Computed values

DFT-LDA run on La-Y-Al compound LaY₄Al₂ (R3̄m, #166) (remark: doubtful: it includes the strain energy of another functional's geometry) finished: E_form = -0.21 eV atom⁻¹